DFT results

1. rhombohedral CdZn₂Ga₂O₆ in R3m, #160, using the CdZn₂In₂O₆ cell parameters: GGA-PBE calculated direct gap Eg,dir 0.342 eV